{"compound": "monoclinic HfO2", "system": "defect pair of a Zr-on-Hf substitution and a Ba-on-Hf substitution, charge state -2", "method": "r2SCAN", "remark": "such values missed their lab check, which had only other elements", "initial-state Hf 4f binding-energy shift from the perfect crystal (one atom 2.8 Å from the defect's centre) [eV]": -0.50}